SrCaRhP [Amm2, no. 38] by r2SCAN => absorption cross section per unit volume of a small sphere in water from 400 to 700 nm 18 μm²/μm³, absorption cross section per unit volume of a small sphere in water from 700 to 1350 nm 2.9 μm²/μm³